As3 In7 P4 (space group R3m), R3m configuration, 29% heteroatomic pairs; r2SCAN; electron effective mass: 0.04 electron masses
C$_{14}$H$_{8}$Se$_{2}$ (space group P2$_{1}$/c); r²SCAN+D3(BJ); electron effective mass: 2.16 electron masses
ordered K$_{1.5}$Rb$_{1.5}$H$_{2}$F (space group C2); r2SCAN; electron effective mass: 0.65 electron masses
Ag1 Al1 Si1 Te4 (space group I$\bar{4}$), +2.4% [001] uniaxial strain, lateral dimensions fixed; HSE06; electron effective mass: 0.51 electron masses
Au1 Cs5 O2 Te1 (space group P4/mmm), -0.75% [001] uniaxial strain; SCAN+rVV10; electron effective mass: 0.99 electron masses
wurtzite-kesterite Ag$_{2}$ZnSiS$_{4}$, +1% [001] uniaxial strain; PBEsol; electron effective mass: 0.19 electron masses
Al1 Nb1 O6 Sr2 (space group Fm$\bar{3}$m); r2SCAN; electron effective mass: 0.94 electron masses
Bi2 Mo1 O6 (space group Aea2); PBEsol; electron effective mass: 1.40 electron masses